Computed values

Compound & Symmetry & System & Functional & Remark & Change in zinc 2p binding energy from its perfect-crystal value [eV] & Initial-state contribution to the Zn 2p core-level shift relative to the perfect crystal [eV] & Core-hole screening component of the zinc 2p XPS chemical shift vs. the defect-free crystal [eV] \\
\hline
indium gallium zinc oxide & P2/m, no. 10 & fluorine atom occupying an oxygen lattice site, Ga and Zn ordered in rows, charge +1, on the O site with 1 Zn at 1.98 Å and 3 In at 2.15 to 2.17 Å, atom: Zn with 4 O at 1.94 to 2.15 Å and 1 F at 2.15 Å, 2.2 Å from the defect & r2SCAN ΔSCF & such values missed their lab check, which had only other elements & 0.57 & 0.50 & 0.07 \\